DFT results

According to r²SCAN, a dilute Cr solute in Zr2GaC (space group P63/mmc) has a ΔH_sol(Cr) of 1.23 eV, a heat of solution of chromium at its solubility limit of 1.23 eV and a change in supercell volume due to one Cr atom of -9.1 Å^3.
At the r²SCAN level, dilute-limit Cr incorporation in Co₂₅Ni₄ (space group I4̄3m, no. 217) shows a ΔH_sol(Cr) of -0.12 eV, a heat of solution of chromium at its solubility limit of -0.12 eV and a change in supercell volume due to one Cr atom of 2.9 Å^3.
According to r²SCAN, dilute-limit Cr incorporation in Co₄Ir₃ (space group Immm, no. 71) has a ΔH_sol(Cr) of -0.60 eV, a heat of solution of chromium at its solubility limit of 0.52 eV and a change in supercell volume due to one Cr atom of 0.8 Å^3.